We ran r²SCAN+rVV10 on PaNiRbTe₄ (space group P2₁/m) and found that its dNN(Ni–Te) is 2.46 Å, its dNN(Pa–Te) is 2.96 Å and its dNN(Rb–Te) is 3.53 Å.
We ran r²SCAN on NaCmTiO4 (space group P4/nmm) and found that its dNN(Ti–O) is 1.75 Å, its dNN(Na–O) is 2.28 Å and its shortest Cm–O bond length is 2.30 Å.
When Sc₅Ge₃ (space group I4/mcm) is calculated with r²SCAN, the dNN(Sc–Ge) is 2.73 Å.
When CdP₃ (space group Pmmn) is calculated with r²SCAN, the shortest P–P distance is 2.19 Å and the dNN(Cd–P) is 2.57 Å.
When Zn₅Ca₂Ge₃ (space group Ibam) is calculated with r²SCAN, the dNN(Zn–Ge) is 2.44 Å, the shortest Zn–Zn distance is 2.54 Å and the dNN(Ca–Ge) is 3.16 Å.
We ran r²SCAN on Zn₄PtRh₂ (space group I4/mmm) and found that its dNN(Pt–Zn) is 2.57 Å and its dNN(Rh–Zn) is 2.57 Å.
We ran r²SCAN+rVV10 on PuBrCl₂ (space group Cc) and found that its dNN(Pu–Cl) is 2.70 Å and its dNN(Pu–Br) is 2.88 Å.
We ran r²SCAN+rVV10 on CeHBr₂ (space group P6₃/mmc) and found that its dNN(Ce–H) is 2.33 Å and its dNN(Ce–Br) is 3.03 Å.